formula & system & theory & remark & Y 3d5/2 chemical shift referenced to the substrate's own Y 3d5/2 line [eV] \\
\hline
adsorbate-free Y$_{2}$O$_{3}$(111) in the bixbyite structure & surface Y atom (bonded to 5 O, and to F of the adsorbate; 1.2 Å below the adsorbate-free surface's top heavy atom) beside reacted hexafluoroacetylacetone (enol) (split into C5HF6O2 (on Y) and H (on O)), θ = 0.52 nm⁻² & HSE06 ΔSCF on r2SCAN+rVV10 geometries & its lab check passed, but had no case like this; other products may be lower; less sure for a transition metal in a compound & 0.25 \\